First-principles data

## monoclinic Sn$_3$PtS$_5$Te$_3$ in Cm, neutral Sn vacancy (VSn) (site 3 of 3), 24-atom cell
rVV10 results
average outward displacement of the defect's nearest neighbors: -0.385 Å
largest displacement of a host atom: 2.345 Å

## tetragonal Na$_2$TlNbO$_4$ in I-42m, neutral O vacancy (VO), 32-atom cell
r2SCAN meta-GGA results
average outward displacement of the defect's nearest neighbors: 0.020 Å
largest displacement of a host atom: 0.351 Å

## tetragonal LiMnSb in P4/nmm, neutral Li on the Mn site (LiMn), 24-atom cell
r2SCAN meta-GGA results
average outward displacement of the defect's nearest neighbors: 0.021 Å
largest displacement of a host atom: 0.045 Å

## Pt5Zn3 in Cmmm, neutral Zn-on-Pt antisite (site 1 of 3), 32-atom cell
r2SCAN meta-GGA results
average outward displacement of the defect's nearest neighbors: -0.014 Å
largest displacement of a host atom: 0.092 Å